Simulation summary

According to PET-OMat-S (machine-learned potential), the (11-20) Fe3Co2Ni surface in P3m1 (3.7 Å thin film) (remark: not the ground state) has a surface energy of 2.4 J/m^2. At the DFT-HSE06 level, the (100) SrAg2GaGe surface in I4mm (6.7 Å thin film) (remark: doubtful: it includes the strain energy of another functional's geometry) shows a surface energy of 0.9 J/m^2. According to DFT-r2SCAN, the (001) surface of SiN2 in Pa-3 (4.4 Å film) has a surface energy of 2.4 J/m^2. At the HISS level, the (101) Nb2Rh surface in I4/mcm (10.0 Å thin film) (remark: doubtful: it includes the strain energy of another functional's geometry) shows a surface energy of 2.7 J/m^2.